Task: estimate the r²SCAN+rVV10 result for TlAgTiBr6 [P312].
Answer: energy separation between the two highest valence bands 0.34 eV

Q: What does r2SCAN give for La₃Rh₂Zn [P4/mmm]?
A: The Vzz at the Rh nucleus is -2.38 ×10²¹ V/m², the EFG asymmetry (Rh) is 0.00, the Vzz at the Zn nucleus is 2.98 ×10²¹ V/m², the EFG asymmetry (Zn) is 0.00, the absolute value of the nuclear quadrupole coupling constant of zinc is 8.80 MHz and the highest nuclear quadrupole resonance frequency of zinc is 2.64 MHz.

Q: What does r2SCAN give for Mn₄SbSe₈ [R3̄m]?
A: The minimum manganese–selenium bond distance d_min is 2.53 Å and the minimum antimony–selenium bond distance d_min is 2.81 Å.

Q: What does r2SCAN give for O₁₄Rb₂Te₂U₃ [P1̄]?
A: The minimum uranium–oxygen bond distance d_min is 1.81 Å, the minimum tellurium–oxygen bond distance d_min is 1.87 Å and the minimum rubidium–oxygen bond distance d_min is 2.89 Å.

Q: What does r2SCAN give for Al₄CoGd₂Ge₂ [I4/mmm]?
A: The G is 71.5 GPa, the Young's modulus is 172 GPa, the transverse contraction ratio is 0.20, the density is 6.24 g/cm³, the bulk modulus is 96.7 GPa and the universal elastic anisotropy index is 0.16.

Q: What does r2SCAN give for YHfNi [P4/nmm]?
A: The L* is 74, the colour parameter a* is 4, the CIELAB b* is 0.00 and the colour coordinate C* (CIELAB) is 4.

Task: estimate the r2SCAN result for ordered Ba₀.₅Sr₀.₅WO₄ [I4̄m2].
Answer: electron density-of-states effective mass 1.1 m_0, effective density of states for electrons at T = 300 K 2.9e+19 cm^-3, splitting between the lowest and second-lowest conduction bands 0.46 eV, mh* 3.8 m_0, hole DOS effective mass 14 m_0 and effective DOS Nv (T = 300 K) 1.3e+21 cm^-3

Task: estimate the r²SCAN+U result for Am₃O₇U [Cmcm].
Answer: E_f -3.46 eV atom⁻¹

Task: estimate the r2SCAN result for Ir₂Nb₃V₃ [R32].
Answer: average Nb Bader charge 0.74 e, average V Bader charge 0.81 e and average Ir Bader charge -2.33 e

Task: estimate the r2SCAN result for PtSr₃ [P6₃22].
Answer: average volume per atom 42.5 Å3/atom

Task: estimate the r²SCAN+U+rVV10 result for I₆MnPu [P3̄1m].
Answer: average Mn Bader charge 1.19 e, average Pu Bader charge 1.81 e and average I Bader charge -0.50 e

Q: What does r2SCAN give for AlBiO₃ [P2₁/c]?
A: The average Bader volume per Bi atom is 20.3 Å³, the average Bader volume per Al atom is 3.5 Å³ and the average Bader volume per O atom is 15.2 Å³.

Task: estimate the r2SCAN result for H₆O₆Rb₂Sn [R3̄].
Answer: band gap pressure coefficient 73.5 meV/GPa, calculated derivative of the band gap with respect to ln V -2.34 eV, calculated direct band gap deformation potential ∂Eg,dir/∂ln V -2.30 eV and bulk modulus 31.8 GPa

Q: What does r2SCAN give for Heusler Ni₂SnTi?
A: The density of states at the Fermi level is 0.58 per eV per atom.

Q: What does r2SCAN give for BTeZr₃ [Cmcm]?
A: The average volume per atom is 19.5 Å3/atom.

Q: What does r2SCAN give for ordered BaIn₁.₅Ga₂.₅ [P4̄m2]?
A: The L* is 81, the colour parameter a* is 1, the CIELAB b* is -2 and the colour coordinate C* (CIELAB) is 3.

Task: estimate the r2SCAN result for GaNi₂SSe₂ [Cc].
Answer: occupied Se 4p band center relative to the Fermi level -4.23 eV, S 3p orbital occupancy per atom 4.8 and occupied S 3p band center relative to the Fermi level -4.83 eV

Q: What does r2SCAN give for Al₃Ca₂Rh [P6₃/mmc]?
A: The R(450 nm) is 58 %, the R(550 nm) is 53 %, the R(633 nm) is 55 % and the R(650 nm) is 55 %.

Q: What does r2SCAN give for Be₂MgS₃ [Cc]?
A: The stiffness coefficient c11 is 149 GPa, the stiffness coefficient c12 is 57.6 GPa, the stiffness coefficient c13 is 40.0 GPa, the stiffness coefficient c22 is 152 GPa, the stiffness coefficient c23 is 46.3 GPa and the stiffness coefficient c33 is 147 GPa.

Q: What does r2SCAN give for Ag₅Ga₆Mg [C2/m]?
A: The R(450 nm) is 72 %, the R(550 nm) is 72 %, the R(633 nm) is 75 % and the R(650 nm) is 76 %.

Q: What does r2SCAN give for Zn2(AsO4)(OH) [Pnnm]?
A: The Zn 3d orbital occupancy per atom is 9.9, the occupied Zn 3d band centre relative to the VBM is -4.13 eV, the H 1s orbital occupancy per atom is 0.3, the occupied H 1s band centre relative to the VBM is -6.01 eV, the As 4s orbital occupancy per atom is 0.5 and the occupied As 4s band centre relative to the VBM is -9.14 eV.

Q: What does r2SCAN give for LaAu2Ga2Sn [P-3m1]?
A: The E_f is -0.52 eV atom⁻¹.

Task: estimate the r2SCAN result for Na3Cd2TcO6 [C2/m].
Answer: minimum technetium–oxygen bond distance d_min 1.96 Å, minimum cadmium–oxygen bond distance d_min 2.30 Å and minimum sodium–oxygen bond distance d_min 2.33 Å

Task: estimate the r2SCAN result for Ag₂AuF₃ [C2/m].
Answer: total spin moment M_spin with spin–orbit coupling (SOC) 0.65 μB per formula unit